RPBE on r2SCAN+rVV10 geometries run on bulk tetragonal (P42/nmc) ZrO2, clamped to the polar phase's lattice in its (100) plane, pseudocubic indices, fourfold axis in the plane along the polar phase's long axis (remark: not checked against measurements) finished: energy relative to the polar phase at that lattice = 43 meV per formula unit
transition-state theory with Eckart tunneling on PBE0-D3(BJ)//ωB97X-D3(BJ) run on gas-phase oxidative addition of CH3CH2I to Mo(CO)5 to form Mo(C2H5)I(CO)5 (remark: the same calculation in ωB97M-V missed its lab check on rates; may be far slower at low pressure; backside and radical paths weren't searched) finished: log10 of the high-pressure-limit rate constant (cm³ molecule⁻¹ s⁻¹) at 100 °C = -23.1, log10 of the high-pressure-limit rate constant (cm³ molecule⁻¹ s⁻¹) at 200 °C = -21.4, log10 of the high-pressure-limit rate constant (cm³ molecule⁻¹ s⁻¹) at 300 °C = -20.2, log10 of the high-pressure-limit rate constant (cm³ molecule⁻¹ s⁻¹) at 400 °C = -19.4
r2SCAN ΔSCF on r2SCAN+rVV10 geometries run on clean TiN(100) slab, Cl atom (bonded to Ti of the surface) of the adsorbed product of the step MoO2Cl2 → MoO2Cl* + Cl*, coverage 0.86 per nm² (remark: its lab check passed, but had no case like this; the product may have lower forms) finished: Cl 2p3/2 core-level binding energy relative to EF (calibrated against one experimental peak) = 198.03 eV
HSE06 on r2SCAN+rVV10 geometries run on a free-standing (112) film of 8 cation layers cut from tetragonal (P42/nmc) Hf0.5Zr0.5O2, indexed on a 3.6 × 3.6 × 5.2 Å cell, Hf and Zr in alternate planes, with 1 HF taken up on each face per 37 Å² cell (remark: not checked against measurements; it may have no barrier to the lower form; sensitive to the arrangement of H; only metastable) finished: magnitude of the vacuum-level offset between the two faces = 0.11 eV
RPBE + a wind-force scattering model run on Ni2Si (dinickel silicide) in Pnma, no. 62, single Ni self-diffusion hop by the vacancy mechanism, 2.61 Å jump with fractional vector 0.37, 0, 0.27, from the 4c Ni site whose nearest neighbor is Si at 2.32 Å to the 4c Ni site whose nearest neighbor is Si at 2.29 Å (remark: the same calculation in r2SCAN missed its lab check; its sign is often wrong in transition metals) finished: electron-wind coefficient K = Z*_wind ρ for current along the jump (negative for a push along the electron flow) = -79 micro-ohm cm
optB88-vdW//r2SCAN+rVV10 run on clean Pt(111) surface, reaction Hf(MeCp)2Me2 → Hf(MeCp)2Me* + Me* (Hf(MeCp)2Me2 = dimethylbis(methylcyclopentadienyl)hafnium), 1.07 nm² cell (remark: not checked against measurements; its electronic state is in doubt) finished: ΔE, separated reactants → adsorbed products = -2.76 eV
r2SCAN+rVV10 run on wurtzite cadmium monosulfide, Ru atom occupying a Cd lattice site (remark: the spin is unsure) finished: unpaired-spin count for q = +2 = 0.0, unpaired-spin count for q = +1 = 1, unpaired-spin count for q = -1 = 3, m_loc(Ru), q = +1, PAW-sphere projection = 0.66 μB, m_loc(Ru), q = -1, PAW-sphere projection = 2.19 μB
HSE06 on r2SCAN geometries run on amorphous InZnO_x (In/Zn = 1/2), In atom (neighbours O at 2.14, 2.16, 2.17, 2.18, 2.24 and 2.31 Å; nearest metal Zn at 3.04 Å; 4.23 Å from the defect) at interstitial H (charge 0; as H on metal; nearest metals Zn at 1.7 Å, In at 2.1 Å, In at 2.5 Å, Zn at 2.9 Å and Zn at 3.0 Å) (remark: a learned potential made the glass; the structure isn't a minimum in HSE06; this form is never the stable one in HSE06) finished: local s spin magnetization inside the PAW sphere = -0.002 electrons, p-electron spin moment of the atom within its PAW sphere = 0.000 electrons, d-projected spin population within the atomic PAW sphere = 0.001 electrons